DFT results

DFT-r2SCAN gives orthorhombic Ru3Ba12O17 (Immm) a heat of formation of -2.5 eV per atom.
DFT-r2SCAN gives monoclinic SnBa2O3 (P2_1/c) a heat of formation of -2.4 eV per atom.
DFT-r2SCAN gives monoclinic Cs2BeAlTiO8As (Pc) a heat of formation of -2.6 eV per atom.
DFT-r2SCAN predicts that CoZnGa (P4/nmm) has a heat of formation of 0.0 eV per atom.
r²SCAN+rVV10 predicts that W3Mo3Te8 (R3) has a heat of formation of -0.2 eV per atom.
DFT-r2SCAN predicts that triclinic TaMgYSrO6 (P-1) has a heat of formation of -3.4 eV per atom.
DFT-r2SCAN predicts that tetragonal InPt2Sm2 (P4/mbm) has a heat of formation of -1.2 eV per atom.
r²SCAN+rVV10 predicts that cubic Li2NaSb (Fm-3m) has a heat of formation of -0.7 eV per atom.
DFT-r2SCAN gives BaHSi2B2O8F (Cm) a heat of formation of -2.8 eV per atom.
r²SCAN+rVV10 predicts that monoclinic Mo6HfS14I4Br2Cl6 (C2/m) has a heat of formation of -0.9 eV per atom.
r²SCAN+rVV10 gives orthorhombic Be4CdTe5 (Imm2) a heat of formation of -0.4 eV per atom.
r²SCAN+rVV10 gives 2H-tantalum diselenide (P6_3/mmc) a heat of formation of -0.9 eV per atom.
r²SCAN+rVV10 predicts that monoclinic Ba3CsSi4 (P2_1/m) has a heat of formation of -0.4 eV per atom.
DFT-r2SCAN gives tetragonal Os4ReTa2GeB2 (P4/mbm) a heat of formation of -0.4 eV per atom.
DFT-r2SCAN gives B2 ruthenium monosilicide a heat of formation of -0.7 eV per atom. Measurements on RuSi (phase not stated) find a formation enthalpy of -67 kJ/mol (298 K).
DFT-r2SCAN gives monoclinic TiCrNaO4 (P2_1/m) a heat of formation of -2.7 eV per atom.
DFT-HSE06 predicts that rhombohedral lanthanum scandate (R3c) has a heat of formation of -3.7 eV per atom.
DFT-r2SCAN gives MgZrRh2 (Fm-3m) a heat of formation of -0.8 eV per atom.
DFT-r2SCAN gives Lu16Zr15O51(PO4)N (Pm) a heat of formation of -3.6 eV per atom.
DFT-r2SCAN gives monoclinic Zr2NiTe4 (Pm) a heat of formation of -0.9 eV per atom.
DFT-r2SCAN predicts that monoclinic Ni2Zr2Hf (C2/m) has a heat of formation of -0.4 eV per atom.
DFT-r2SCAN gives rhombohedral IrSr4O6 (R-3c) a heat of formation of -2.5 eV per atom.
r²SCAN+rVV10 predicts that triclinic MoTe2OF5 (P-1) has a heat of formation of -2.0 eV per atom.
DFT-r2SCAN predicts that tetragonal AlPd2Li (I4/mmm) has a heat of formation of -0.8 eV per atom.
DFT-r2SCAN predicts that trigonal Ag9Li3Te2 (P-3) has a heat of formation of -0.4 eV per atom.
DFT-r2SCAN predicts that monoclinic ordered PtIn0.75Ga0.25 (P2_1/m) has a heat of formation of -0.7 eV per atom.
r²SCAN+rVV10 predicts that ZnAl2SnAs4 (I-4) has a heat of formation of -0.4 eV per atom.
DFT-r2SCAN predicts that monoclinic TiHf6ScN10 (Cm) has a heat of formation of -1.9 eV per atom.
DFT-r2SCAN predicts that orthorhombic Co10BaAs6 (Pnma) has a heat of formation of -0.2 eV per atom.
DFT-r2SCAN gives trigonal Pb2Hg2Zr5C2N2 (P-3m1) a heat of formation of -1.0 eV per atom.
r²SCANh predicts that monoclinic Al12Y5GeN18 (Pm) (spin-paired calculation) has a heat of formation of -1.5 eV per atom.
DFT-r2SCAN gives tetragonal Sc27GeN24 (P4mm) a heat of formation of -2.0 eV per atom.